Computed values

1. VPtSe2Te2 (space group Cm): optB88-vdW (remark: doubtful: it includes the strain energy of another functional's geometry) enthalpy of formation -0.40 eV per atom
2. GeSnTe$_{2}$ (space group P4/mmm, tetragonal), neutral Te monovacancy (next to 2 Ge and 4 Sn), 32-atom cell, from the pure elements: PBE (remark: doubtful: it includes the strain energy of another functional's geometry) E$_{form}$ 1.44 eV
3. AuAgIn (space group R3m), (11-20) surface, 6.2 Å film: r²SCAN (remark: doubtful: it includes the strain energy of another functional's geometry) surface energy per unit area 0.55 J/m2
4. delafossite PdCoO2 (space group R-3m): PBE (remark: doubtful) mean density of states in a window of roughly ±0.2 eV centred on E$_{F}$ 0.178 states/eV per atom, mean Fermi speed 4.844 10⁵ m/s
5. InO$_{3}$Sc (space group C2/m, monoclinic): PBEsol mean atomic volume 12.6 Å³ per atom
6. BiO$_{8}$Si$_{2}$Ta (100) surface (space group I-4m2, tetragonal), 10.3 Å film: TPSS IP 6.62 eV
7. orthorhombic BaCaTi2O6 (space group Amm2), barium-site lead (PbBa), 1 of 4 replaced: AM05 calculated width of the largest electronic gap close to E$_{F}$ 2.247 eV, calculated HOMO-LUMO energy gap ΔE$_{HL}$ 2.247 eV
8. clinopyroxene MgGeO3 (space group C2/c), (001) surface, 5.1 Å film: PBE surface energy per unit area 1.04 J/m2
9. GeSiW (010) surface (space group Pmmn, orthorhombic), 8.1 Å film: r²SCAN electron work function 4.58 eV
10. Pb$_{4}$SeTe$_{3}$, two-dimensional crystal: r²SCAN IP 4.56 eV
11. Mo4Se5S3 (space group Cm), sheet, 2 layers: r²SCAN+D3(BJ) ⟨d$_{NN}$⟩ 2.452 Å, thickness between the outermost atoms 9.854 Å, mean spacing of neighbouring layers 6.444 Å
12. Cd$_{4}$S$_{2}$SeTe (space group Pmm2, orthorhombic): Stillinger-Weber (force field) v$_{t}$ (polycrystal) 2.401 km s⁻¹, Θ$_{D}$ (elastic) 262.7 K